DFT results

At the optB86b-vdW level, monolayer CdCl2 on monolayer GaSe (parallel, AbbA CaB stacking) (atomic planes listed from the bottom, A/B/C for anions, layers strained to share one in-plane unit cell) (remark: not checked against measurements) shows an out-of-plane potential difference (top minus bottom, in vacuum) of 48.2 mV, an ω_shear (rigid layers) of 14.9 cm^-1 and a rigid-layer LBM frequency of 28.3 cm^-1.